| Crystal | Symmetry | System | Functional | Remark | ΔE_f [eV] |
|---|---|---|---|---|---|
| SnSi5C6 | P3m1 | H_{i}^×, 48-atom simulation cell, with respect to the elemental phases | DFT-LDA | - | 1.64 |
| Bi2Te2Se | R-3m | neutral Bi vacancy, 35-atom cell, from the pure elements | DFT-LDA | doubtful: it includes the strain energy of another functional's geometry | 2.85 |
| MgHfTa2O8 | P2 | H_{i}^×, 24-atom simulation cell, with respect to the elemental phases | DFT (PBE) | - | 1.66 |
| Zn6S5Se | P3m1 | V_{S}^× (site 2 of 5), 36-atom simulation cell, with respect to the elemental phases | PW91 | doubtful: it includes the strain energy of another functional's geometry | 3.24 |
| Ge7Si | R3m | V_{Ge}^× (site 2 of 7), 32-atom supercell, Ge-rich conditions | r2SCAN meta-GGA | doubtful | 2.60 |
| trigonal selenium | - | V_{Se}^×, 27-atom simulation cell, with respect to the elemental phases | PBE+D3 | doubtful: it includes the strain energy of another functional's geometry | 1.26 |
| WMoN2 | P63/mmc | V_{W}^×, 32-atom simulation cell, with respect to the elemental phases | r2SCAN meta-GGA | doubtful: it includes the strain energy of another functional's geometry | 0.41 |
| HgZn3Se2Te2 | Pmm2 | V_{Zn}^× (site 3 of 3), 32-atom simulation cell, with respect to the elemental phases | DFT (PBEsol) | - | 2.37 |
| ScCdInO4 | R3m | Sc_{Cd}^×, 49-atom simulation cell, with respect to the elemental phases | RPBE | doubtful: it includes the strain energy of another functional's geometry | -5.36 |
| antifluorite potassium sulfide | - | V_{K}^×, 24-atom supercell, K-rich conditions | TPSS | doubtful: it includes the strain energy of another functional's geometry | 2.69 |
| ZrTi7N4 | Amm2 | V_{N}^× (site 1 of 3), 24-atom simulation cell, with respect to the elemental phases | DFT-LDA | doubtful: it includes the strain energy of another functional's geometry | 5.76 |
| TiSiN2O | Cc | neutral Si vacancy, 30-atom cell, from the pure elements | SCAN | doubtful: it includes the strain energy of another functional's geometry | 10.84 |
| Pb2SnS3 | P-3m1 | V_{Sn}^×, 24-atom simulation cell, with respect to the elemental phases | SevenNet-0 (machine-learned potential) | - | 1.00 |
| HgZnSeTe | P3m1 | Hg_{i}^×, 36-atom simulation cell, with respect to the elemental phases | MACE-MPA-0 (machine-learned potential) | - | 1.49 |
| Al3PAs2 | I-4m2 | P_{Al}^× (next to 4 As), 30-atom simulation cell, with respect to the elemental phases | DFT (PBEsol) | - | 2.62 |
| CuAgIn2S4 | P-4m2 | V_{In}^×, 32-atom simulation cell, with respect to the elemental phases | r²SCAN+D3(BJ)-ATM | - | 3.91 |
| HfNbS4 | P-3m1 | neutral S vacancy (next to 3 Hf), 24-atom cell, from the pure elements | PBE+D3(BJ) | - | 3.96 |
| cubic spinel germanium nitride | - | V_{N}^×, 28-atom supercell, N-rich conditions | PET-MAD-S 1.6 (machine-learned potential) | - | 2.21 |
| TiPN3 | Amm2 | neutral P vacancy, 30-atom cell, from the pure elements | DFT (PBEsol) | doubtful | 4.70 |
| fluorite-type LuH2 | Fm-3m | neutral H interstitial, 24-atom cell, H-rich | DFT (PBE) | doubtful: it includes the strain energy of another functional's geometry | -0.25 |
| rutile-type vanadium(II) fluoride | - | H_{i}^×, 24-atom supercell, F-rich conditions | DFT (PBE) | - | 1.11 |
| Al3InP4 | P-43m | Li_{i}^×, 32-atom simulation cell, with respect to the elemental phases | PBE+D3(BJ) | doubtful: it includes the strain energy of another functional's geometry | 0.49 |
| rock-salt lead selenide | Fm-3m | Pb_{Se}^×, 32-atom supercell, Pb-rich conditions | r2SCAN meta-GGA | - | 1.51 |
| Na4MnN2S | P4/mmm | V_{Na}^× (10-fold site), 32-atom simulation cell, with respect to the elemental phases | PET-OMat-S (machine-learned potential) | - | 0.12 |